DFT results

HfZr₂Co₃ [P3̄m1], Sc-for-Zr substitution (site 1 of 3), 1/12 substitution by r2SCAN+rVV10 => density of electronic states g(E) within roughly 0.4 eV on either side of the Fermi level 0.502 states/eV per atom, spin polarization near the Fermi level 58.38 %, net spin magnetic moment per cell 16.6 μB, max. atomic spin moment ms 1.463 μB
Co₂CuAl₃ [P4/mmm], Mn-for-Cu substitution, 1/4 substitution by r2SCAN => density of electronic states g(E) within roughly 0.4 eV on either side of the Fermi level 0.423 states/eV per atom